DFT results

Cu2HfTeS2 (C2/m)
functional: DFT-r2SCAN
volume: 22 Å³ per atom